Simulation summary

According to r2SCAN, Mg on Si's site next to S on C's site in 4H-SiC (P63mc) (4H polytype, charge 0, C3v symmetry, local vibrational mode: the 2nd highest of 3, mostly of atoms other than the defect's Mg, 2-fold degenerate, in a phonon gap) has a mode KE fraction on one C (2.60 Å from defect Mg) of 0.43, a squared amplitude of the normalized mass-weighted eigenvector on a C atom 2.02 Å from the defect Mg, largest of 3 such values of 0.08, a mode KE fraction on one C at 2.02 Å from defect Mg (2nd highest of 3 values) of 0.07, a kinetic energy fraction of the mode localised on the 3rd largest contributor of the 3 C neighbours at 2.02 Å from the defect Mg of 0.05, a fractional contribution of the defect's magnesium atom to the kinetic energy of the mode of 0.05 and a squared amplitude of the normalized mass-weighted eigenvector on a nearby Si atom (larger value of 2 such atoms) of 0.04.
At the r2SCAN level, the beryllium–calcium complex (Be_i–Ca_Ga) in wurtzite gallium mononitride (P63mc, hexagonal) (charge +1, C1 but nearly Cs symmetry, local vibrational mode: the 9th highest of 9 found about its light atoms, in a phonon gap) (remark: further local modes may be missing) shows a modal KE fraction (N neighbour, 1.67 Å from defect Be) of 0.32, a modal KE fraction (N neighbour, 1.68 Å from defect Be) of 0.30, a fractional contribution of the defect's beryllium atom to the kinetic energy of the mode of 0.17, a mode KE fraction on one Ga (2.31 Å from defect Be) of 0.05 and a mode KE fraction on one Ga (2.30 Å from defect Be) of 0.04.
At the r2SCAN level, the hydrogen–zinc complex (H_i–Zn_Ga) in zincblende gallium monoarsenide (F-43m, cubic) (charge 0, C3v symmetry, local vibrational mode: the 2nd highest of 2, a bend or wag of H across its bonds to As and Zn, 2-fold degenerate) shows a fractional contribution of the defect's hydrogen atom to the kinetic energy of the mode of 0.86 and a modal KE fraction (As neighbour, 1.52 Å from defect H) of 0.05.
At the r2SCAN level, Ga on Al's site next to interstitial H in wurtzite AlN (P63mc) (charge -1, Cs symmetry, local vibrational mode: the 3rd highest of 3) shows a fractional contribution of the defect's hydrogen atom to the kinetic energy of the mode of 0.95 and a vibration angle of the defect's H atom with respect to the c-axis of 1 °.
At the r2SCAN level, the hydrogen–yttrium complex (H_i–Y_Ge) in alpha-quartz germanium(IV) oxide (P3121, trigonal) (charge 0, C1 symmetry, local vibrational mode: the highest of 4, mainly a stretch of O-H) shows a fractional contribution of the defect's hydrogen atom to the kinetic energy of the mode of 0.94, a modal KE fraction (O neighbour, 0.98 Å from defect H) of 0.06 and a vibration angle of the defect's H atom with respect to the c-axis of 75 °.